gaseous InMe2(NSi2H6) (name: (disilylamido)dimethylindium) was studied in G0W0@ωB97X-D3(BJ)//ωB97X-D3(BJ) (remark: not checked against measurements), where its E_B of occupied level 2 (numbered from the HOMO, degenerate levels grouped) equals 9.9 eV, its E_B of occupied level 3 (numbered from the HOMO, degenerate levels grouped) equals 10.2 eV, its E_B of occupied level 4 (numbered from the HOMO, degenerate levels grouped) equals 11.7 eV, its E_B of occupied level 5 (numbered from the HOMO, degenerate levels grouped) equals 12.1 eV, its E_B of occupied level 6 (numbered from the HOMO, degenerate levels grouped) equals 12.4 eV and its E_B of occupied level 7 (numbered from the HOMO, degenerate levels grouped) equals 12.8 eV.
Within G0W0@ωB97X-D3(BJ)//ωB97X-D3(BJ), gaseous InH2(iPr) (name: dihydrido(isopropyl)indium) (remark: not checked against measurements) is found to have an E_B of occupied level 2 (numbered from the HOMO, degenerate levels grouped) of 10.3 eV, an E_B of occupied level 3 (numbered from the HOMO, degenerate levels grouped) of 12.1 eV, an E_B of occupied level 4 (numbered from the HOMO, degenerate levels grouped) of 12.2 eV, an E_B of occupied level 5 (numbered from the HOMO, degenerate levels grouped) of 13.5 eV, an E_B of occupied level 6 (numbered from the HOMO, degenerate levels grouped) of 13.7 eV and an E_B of occupied level 7 (numbered from the HOMO, degenerate levels grouped) of 14.1 eV.
Within G0W0@ωB97X-D3(BJ)//ωB97X-D3(BJ), gaseous GaF2Br (name: bromodifluorogallium) (remark: not checked against measurements) is found to have an E_B of occupied level 2 (numbered from the HOMO, degenerate levels grouped) of 13.6 eV, an E_B of occupied level 3 (numbered from the HOMO, degenerate levels grouped) of 14.8 eV, an E_B of occupied level 4 (numbered from the HOMO, degenerate levels grouped) of 15.4 eV, an E_B of occupied level 5 (numbered from the HOMO, degenerate levels grouped) of 15.5 eV, an E_B of occupied level 6 (numbered from the HOMO, degenerate levels grouped) of 15.9 eV and an E_B of occupied level 7 (numbered from the HOMO, degenerate levels grouped) of 17.6 eV.
gaseous MgHCl (name: chlorohydridomagnesium) was studied in G0W0@ωB97X-D3(BJ)//ωB97X-D3(BJ) (remark: not checked against measurements), where its E_B of occupied level 2 (numbered from the HOMO, degenerate levels grouped) equals 11.5 eV, its E_B of occupied level 3 (numbered from the HOMO, degenerate levels grouped) equals 12.8 eV and its E_B of occupied level 4 (numbered from the HOMO, degenerate levels grouped) equals 24.0 eV.
Within G0W0@ωB97X-D3(BJ)//ωB97X-D3(BJ), gaseous AlH2(OtBu) (name: (tert-butoxo)dihydridoaluminium) (remark: not checked against measurements) is found to have an E_B of occupied level 2 (numbered from the HOMO, degenerate levels grouped) of 10.5 eV, an E_B of occupied level 3 (numbered from the HOMO, degenerate levels grouped) of 11.5 eV, an E_B of occupied level 4 (numbered from the HOMO, degenerate levels grouped) of 12.7 eV, an E_B of occupied level 5 (numbered from the HOMO, degenerate levels grouped) of 13.0 eV, an E_B of occupied level 6 (numbered from the HOMO, degenerate levels grouped) of 13.3 eV and an E_B of occupied level 7 (numbered from the HOMO, degenerate levels grouped) of 14.0 eV.